Calculated properties

formula  case  theory  remark  result
initially bare (111)-oriented bixbyite In2O3 after a surface uptake of 6.8 × 10¹⁴ H atoms/cm²  reaction 1/2 H2(g) → H(surface), 1.78 nm² cell  rev-vdW-DF2//r2SCAN+rVV10  not checked against measurements; a rebuilt layer, which a real surface needn't reach; electrons probably enter the slab's conduction band, so it's sensitive to the cell and method  mean differential reaction energy over the range from zero to this coverage -0.25 eV; coverage-averaged reaction energy, 4.5 nm⁻² → this coverage 0.00 eV
gas-phase DEA reaction CFBr2I + e⁻ → CBr2I + F⁻  -  ωB97M-V//ωB97X-D3(BJ)  not checked against measurements  thermochemical threshold E_th(0 K) 1.09 eV
V_O with added N near the a-SiO2/a-InGaZnO4 interface (model 2)  1.2 Å into the amorphous InGaZnO4 from interface 1  HSE06  one site in one model; this method missed its lab check  A_iso(14N) of the atom with the highest spin population, q = +2 22.1 MHz
fcc Rh(100) with a single Cl adatom per supercell  116 Å² surface cell  r2SCAN + Boltzmann transport  this method missed its lab check  diffuse scattering fraction 1 - p (0 for specular scattering) 0.554; Δρ·d per surface, thick-film limit 3.69 μΩ cm nm; diffuse scattering cross section per defect 16.8 Å²; Δ(ρt) relative to the clean surface, per defect per nm² 1.12 μΩ cm nm
an isolated pair of neutral Na and Cl atoms  lowest electronic state found, head-on collision, by centre-of-mass energy  scalar-relativistic MP2  not checked against measurements  internuclear separation at closest approach for E = 1 eV 1.641 Å; internuclear separation at closest approach for E = 3 eV 1.566 Å; internuclear separation at closest approach for E = 10 eV 1.393 Å; internuclear separation at closest approach for E = 30 eV 1.121 Å; internuclear separation at closest approach for E = 100 eV 0.811 Å; internuclear separation at closest approach for E = 300 eV 0.595 Å
bare Cu(111)  surface Cu atom (bonded to 9 Cu, and to C of the adsorbate; 0.1 Å above the adsorbate-free surface's top heavy atom; one of 2 alike) beside intact adsorbed CoCp(CO)2, coverage 1.14 per nm²  r2SCAN+rVV10  -  smallest bond length d(Cu–Cu) 2.51 Å; largest bond length d(Cu–Cu) 2.60 Å; bond length between surface Cu and adsorbate C 2.03 Å
MFM capacitor at 0 V (ferroelectric: tetragonal P4mm PbTiO3 (001), both electrodes: Ag (001))  17 cation planes thick, ending in PbO, fcc Ag strained to fit the film, abrupt single-domain model, planes counted from the interface that the polarization points away from  r2SCAN+rVV10  not checked against measurements; the electrode is strained by up to 5.0%  average Bader charge of the cations in cation plane 7 1.44 e; average Bader charge of the cations in cation plane 8 2.31 e; average Bader charge of the cations in cation plane 9 1.44 e; average Bader charge of the cations in cation plane 10 2.31 e; average Bader charge of the cations in cation plane 11 1.44 e; average Bader charge of the cations in cation plane 12 2.31 e
monoclinic (P21/c) Hf0.5Zr0.5O2 with Se on 3.12% of the anion sites  stress-free, one quasi-random Hf16Zr16O62Se2 cell  HSE06  -  mean static relative permittivity at constant strain 19.8; lowest principal static dielectric constant at constant strain 16.4; middle eigenvalue of the static dielectric tensor at fixed strain 21.0; ε_max^S (static, largest principal value) 22.1
an isolated pair of neutral Mo and Hg atoms  lowest electronic state found, classical scattering by the repulsive part of the potential, by centre-of-mass energy  scalar-relativistic LDA  not checked against measurements  momentum-transfer cross section at 100 eV 5.41 Å²; momentum-transfer cross section at 300 eV 3.49 Å²; momentum-transfer cross section at 1000 eV 2.04 Å²; momentum-transfer cross section at 3000 eV 1.14 Å²
amorphous multicomponent oxide with In, Ga and Zn cations in a mole ratio of 4:1:1  metal with the most spin at an O vacancy (charge +1)  LAK on r2SCAN geometries  not checked against measurements; a learned potential made the glass; the isotropic part lacks core polarization; such forms are almost never the stable ones; most sites may ionize in a larger cell  isotropic ¹¹⁵In hyperfine coupling (mean over 9 sites where that is In) 2669 MHz; isotropic part of the ¹¹⁵In hyperfine tensor (lowest across 9 sites where the atom concerned is In) 1304 MHz; highest ¹¹⁵In Fermi contact hyperfine coupling over 9 sites where the metal in question is In 6452 MHz; scatter (1σ) of the isotropic ¹¹⁵In hyperfine coupling (over 9 sites where that is In) 1619 MHz; isotropic ¹¹⁵In hyperfine coupling (mean over the 4 sites where it's bonded to 4 O) 2692 MHz; isotropic ¹¹⁵In hyperfine coupling (mean over the 4 sites where it's bonded to 5 O) 1699 MHz
aqueous-phase scission of the hafnium–oxygen bond in Hf(OH)3-OHf(OH)3 (a molecular model for HfO2) by H2SO4  3 further explicit waters, etchant at 1 mol/L, its parts already together, a path on which the metal first binds the new group  r2SCAN-D4/SMD//B3LYP-D4  this method missed its lab check; includes the metal's uptake of water; the metal may hold too few waters; forms with a further bridge, which can be much lower, were left out  G(reactant complex) − G(separated reactants) at 25 °C -131.7 kJ mol⁻¹; first transition-state free energy referenced to the reactants at infinite separation (hafnium–oxygen bond formation, 25 °C) -106.9 kJ mol⁻¹; G(first intermediate) − G(separated reactants) at 25 °C (intermediate with the bond intact and a new non-water group on the metal) -165.6 kJ mol⁻¹; Gibbs free energy of the second intermediate (bond intact, new non-water ligand on the metal) relative to the separated reactants at 25 °C -122.7 kJ mol⁻¹; Gibbs free energy change from the isolated reactants to transition state 3 (hafnium–oxygen bond scission) at 25 °C -113.3 kJ mol⁻¹; product-complex free energy at 25 °C, referenced to the free reactants -149.5 kJ mol⁻¹
amorphous SiO2 surface with an OH density of 4.1 nm⁻²  reaction O-H* + HfCp2Cl2 → O-Hf(C5H5)2Cl* + HCl (HfCp2Cl2 = dichlorobis(cyclopentadienyl)hafnium), 1.45 nm² cell  ωB97M-V//r2SCAN+rVV10  not checked against measurements; one patch of a glass that a learned potential made; the slab has a lower form  E(adsorbed products) − E(separated reactants) -0.53 eV; net reaction energy with reactants and products at infinite separation -0.26 eV; E_des of the gaseous product 0.26 eV
amorphous GaZnO_x (Ga/Zn = 1/5)  Zn atom (bonded to 4 O; 3.38 Å from the defect) at an O vacancy (charge +2; the missing O was bonded to 1 Ga and 2 Zn; nearest metals Zn at 2.0 Å, Ga at 2.0 Å, Zn at 2.5 Å, Zn at 3.2 Å and Ga at 3.2 Å)  HSE06 on r2SCAN geometries  such values missed their lab check; a learned potential made the glass; the sign means little, as η is near 1  ⁶⁷Zn NQCC (C_Q) -41.0 MHz
hydroxylated α-Al2O3 (0001) facet with bridge-bonded OH at a surface concentration of 15.3/nm²  C atom (in C2H6AlO3; bonded to 3 H and Al) of the adsorbed product of the step O-AlMe2* + O3 → O-AlMe(OOOMe)* (earlier: AlMe3 monomer binds at O-H and loses Me as CH4), coverage 0.73 per nm²  HSE06 ΔSCF on r2SCAN+rVV10 geometries  its lab check passed, but had no case like this; the product may have lower forms  C 1s binding energy (referenced to the vacuum level of the adsorbate-free surface, calibrated to one measured line) 287.20 eV
an isolated pair of neutral P and Ga atoms  lowest electronic state found, head-on collision, by centre-of-mass energy  scalar-relativistic MP2  not checked against measurements  internuclear separation at closest approach for E = 1 eV 1.680 Å; internuclear separation at closest approach for E = 3 eV 1.585 Å; internuclear separation at closest approach for E = 10 eV 1.406 Å; internuclear separation at closest approach for E = 30 eV 1.180 Å; internuclear separation at closest approach for E = 100 eV 0.907 Å; internuclear separation at closest approach for E = 300 eV 0.694 Å
the gas-phase reaction GaCpCl2 → GaCl2 + Cp  -  PBE0-D3(BJ)  not checked against measurements  bond dissociation energy at 298 K (as an enthalpy) 254.0 kJ mol⁻¹; molar reaction entropy Δ_rS_m at 298 K and 1 bar 190 J/(mol K)
amorphous Ta2O5 surface with an OH density of 4.7 nm⁻²  reaction O-[C4H12NSi]* + MoCl5 → O-MoCl4* + [C4H12NSi]Cl at a full inhibitor layer of bis(dimethylamino)dimethylsilane (bound by SiMe2(NMe2)2 + H* → SiC4H12N* + C2H7N; 3.1 per nm²), less one molecule per cell,, 1.27 nm² cell, gas at 10 Pa  transition-state theory on rev-vdW-DF2//r2SCAN+rVV10  not checked against measurements; an unconfirmed saddle; one patch of a glass that a learned potential made; other bonds change too; the adsorbed precursor is ionized, so this holds only at about one per cell; the slab has a lower form; with estimated vibrations  log10 of the net rate per site in s⁻¹ at 250 °C, ignoring competing reactions -9.5; log10 of the net rate per site in s⁻¹ at 400 °C, ignoring competing reactions -7.7; log10 of the net rate per site in s⁻¹ at 550 °C, ignoring competing reactions -6.5
Ta-substituted InGaZnO4 (R3m, 25% of the In sublattice, 3.1×10²¹ cm⁻³)  crystal with Ga and Zn in separate layers, periodic array of neutral dopants, at the undoped r2SCAN lattice  r²SCAN  not checked against measurements  ⟨Δa/a⟩ expected on full cell relaxation 0.346 %; fractional change in the c lattice constant if the supercell were relaxed 0.057 %; in-plane lattice strain (⊥ c) on relaxing the cell 0.490 %; dopant lattice expansion coefficient β = (Δa/a)/N 1.13 Å^3; calculated change in E_g due only to the lattice strain from the dopants -0.033 eV
amorphous InGaZnO4  H atom (neighbours In at 1.84 Å (which has 4 O), Zn at 2.13 Å (5 O); nearest O at 2.65 and 2.76 Å) at an O vacancy holding one H (charge -1; as H on metal; the missing O was bonded to 1 In, 2 Ga and 1 Zn; nearest metals Ga at 2.0 Å, Zn at 2.0 Å, Ga at 2.2 Å, In at 2.4 Å and Zn at 3.3 Å)  LAK on r2SCAN geometries  such values missed their lab check, which had only other elements; a learned potential made the glass; it may ionize in a larger cell; metals trap two of the electrons, and in HSE06 such forms are almost never as stable as charge +1  ²H NMR quadrupolar coupling parameter C_Q 0.048 MHz; quadrupolar asymmetry 0.12
L12 zirconium trialuminide  r2SCAN structure  LAK + Boltzmann transport with a constant mean free path  the same calculation in r2SCAN missed its lab check  ordinary low-field Hall coefficient R_H at 295 K (negative for electrons) -2.46 ×10⁻¹⁰ m³/C
Zn2SiO4 with an amorphous structure  reaction Si-O + HF → Si-F + H-O of one molecule with one Si-O bond, at one 1.6 Å bond picked for a low transition state, with the attacked Si bonded to 4 O, and the leaving O to 1 Si and 1 Zn at an angle of 109° to the bond  r2SCAN+rVV10  not checked against measurements; a learned potential made the glass; other bonds change too; the search is unsure in glasses with a metal; the molecule is no longer intact at the start  pre-reactive complex energy relative to the separated reactants (free molecule and empty glass) -1.26 eV
isolated neutral La–Bi atom pair  lowest electronic state found, the interaction energy over the bare nuclei's repulsion  scalar-relativistic r2SCAN  not checked against measurements; r2SCAN's free La atom has a configuration that isn't the lowest in CCSD(T); lacks spin-orbit coupling, which matters here  V(r)/[Z₁Z₂e²/(4πε₀r)] at a separation of 2 Å 0.000233; V(r)/[Z₁Z₂e²/(4πε₀r)] at a separation of 2.2 Å 6.71e-05; V(r)/[Z₁Z₂e²/(4πε₀r)] at a separation of 2.4 Å -3.39e-05; V(r)/[Z₁Z₂e²/(4πε₀r)] at a separation of 2.6 Å -8.49e-05
CN overlayer on CoSi(100) with both Co and Si exposed  1.17 nm² cell  r2SCAN+rVV10//rev-vdW-DF2  not checked against measurements; the slab's lower magnetic state isn't used  E_f/adsorbate (mean) at 0.9 per nm², gas references CH4, NH3 and H2 2.48 eV; E_f/adsorbate (mean) at 5.1 per nm², gas references CH4, NH3 and H2 2.64 eV; E_f/adsorbate (mean) at 6.8 per nm², gas references CH4, NH3 and H2 2.68 eV
Si(100)-(2×1) surface with every surface dimer terminated by one Cl per atom  etch step (*Si)2SiCl2 + Cl2(g) → (*Si)SiCl3 + *SiCl (Cl2 breaking the Si-Si back bond; once the site has reacted with 1 Cl2), 1.18 nm² cell  transition-state theory on r2SCAN+rVV10  this method missed its lab check on barriers; a lower path may exist; includes the strain of a crowded layer  log10 of the reaction rate per free site (s⁻¹) from the gas at 1 Torr and 25 °C -5.4; log10 of the reaction rate per free site (s⁻¹) from the gas at 1 Torr and 250 °C -2.1; log10 of the reaction rate per free site (s⁻¹) from the gas at 1 Torr and 600 °C -0.2; log10(k/s⁻¹) from the adsorbed state at 25 °C 1.1; log10(k/s⁻¹) from the adsorbed state at 250 °C 5.6